{"compound": "wurtzite CdTe", "system": "zirconium incorporated on the cadmium sublattice (Zr_Cd), 1/18 substitution", "method": "r2SCAN", "cell length a [Å]": 4.646, "cell parameter along the c axis [Å]": 7.614, "average distance from the dopant site to its 4 nearest neighbors [Å]": 2.870, "atomic volume change ΔΩ/Ω_0 [%]": 0.869}
{"compound": "ZnMo2O7", "space_group": "P21", "system": "W substituting for Mo (site 1 of 2), 25% W", "method": "PBEsol", "cell length a [Å]": 5.927, "cell parameter along the c axis [Å]": 8.005, "average distance from the dopant site to its 4 nearest neighbors [Å]": 1.780, "atomic volume change ΔΩ/Ω_0 [%]": 0.248}
{"compound": "PbCdSn2Se4", "space_group": "Pm", "method": "rVV10", "cell length a [Å]": 4.347, "length of lattice vector b [Å]": 4.315, "cell parameter along the c axis [Å]": 12.02}
{"compound": "Na2CdSnCl6", "space_group": "R3", "system": "I substituting for Cl (site 1 of 2), 1 in 24", "method": "HSE06", "cell length a [Å]": 7.045, "cell parameter along the c axis [Å]": 18.96, "average distance from the dopant site to its 4 nearest neighbors [Å]": 3.060, "atomic volume change ΔΩ/Ω_0 [%]": 1.752}
{"compound": "Au2Ag7Ga2", "space_group": "C2/m", "method": "r2SCAN", "cell length a [Å]": 5.712, "length of lattice vector b [Å]": 8.130, "cell parameter along the c axis [Å]": 8.275, "theoretical density [g cm⁻³]": 11.16, "average nearest-neighbor distance ⟨d_NN⟩ [Å]": 2.686, "β angle of the conventional unit cell [°]": 94.02}
{"compound": "SrB2NbO6", "space_group": "R-3", "method": "r2SCAN", "cell length a [Å]": 5.057, "cell parameter along the c axis [Å]": 16.11}
{"compound": "Fe5Co3B4", "space_group": "Amm2", "system": "manganese incorporated on the iron sublattice (Mn_Fe) (next to 4 B, 5 Co and 6 Fe), 1/15 substitution", "method": "PBEsol", "cell length a [Å]": 6.968, "length of lattice vector b [Å]": 4.135, "cell parameter along the c axis [Å]": 7.103, "average distance from the dopant site to its 15 nearest neighbors [Å]": 2.444, "atomic volume change ΔΩ/Ω_0 [%]": -0.146}
{"compound": "La12In3Al", "space_group": "P4/mmm", "method": "r2SCAN", "cell length a [Å]": 5.046, "cell parameter along the c axis [Å]": 20.26}
{"compound": "Fe2STe", "space_group": "P4mm", "method": "r²SCAN+D3(BJ)", "cell length a [Å]": 3.680, "cell parameter along the c axis [Å]": 5.493, "theoretical density [g cm⁻³]": 6.057, "average nearest-neighbor distance ⟨d_NN⟩ [Å]": 2.211, "mean Te–neighbor distance (4 nearest neighbors) [Å]": 2.460}
{"compound": "CsCl-type CoSi", "space_group": "Pm-3m", "system": "W substituting for Co, 3.7% W", "method": "r2SCAN", "cell length a [Å]": 2.776, "average distance from the dopant site to its 8 nearest neighbors [Å]": 2.472, "atomic volume change ΔΩ/Ω_0 [%]": 1.410}
{"compound": "TiMn2S6", "system": "sheet", "method": "r2SCAN", "cell length a [Å]": 3.384, "length of lattice vector b [Å]": 17.45, "distance between the outermost atomic planes [Å]": 2.795}
{"compound": "cubic ZrV2O7", "space_group": "Pa-3", "system": "tantalum incorporated on the vanadium sublattice (Ta_V), 1/8 substitution", "method": "r2SCAN", "cell length a [Å]": 8.948, "average distance from the dopant site to its 4 nearest neighbors [Å]": 1.835, "atomic volume change ΔΩ/Ω_0 [%]": 1.159}